Calculated properties

1. BaRh6Ge4 (#187), neutral B at an interstitial site (B_i), periodic cell with 33 atoms: HSE06 average DOS within approximately ±0.4 eV of the Fermi level 0.270 states/eV per atom
2. Cu4Zn2Sn2TeS5Se2 (#1), dopants close together: MACE-MPA-0+D3(BJ) (machine-learned potential) defect–defect interaction energy (negative if attractive) -0.001 eV
3. Ta4Mn (#87), (1 0 1) facet, 8.6 Å thin film: r2SCAN WF 3.54 eV
4. Na2AgAuTe2 (#187), (11-20) facet, 4.7 Å thin film: HSE06 E_vac − E_VBM 4.82 eV
5. BaSrAu2Sn2 (Imm2): PET-MAD-S 1.6 (machine-learned potential) bulk elastic modulus 45 GPa
6. WReS4 (#59), sheet, 3 ML: vdW-DF3-opt2 WF 4.58 eV
7. Sc3Mo4 (#139), (1 0 0) facet, 4.8 Å thin film: BEEF-vdW average DOS within approximately ±0.2 eV of the Fermi level 1.604 states/eV per atom
8. Hf8CN5 (#1), substitutional P on the N site (PN) (site 4 of 5), on 1 of 10 sublattice sites: HSE06 (remark: doubtful: the cells may differ in a second way, such as a distortion that only some of them made, so their differences needn't come from the stated change) average DOS within approximately ±0.4 eV of the Fermi level 0.362 states/eV per atom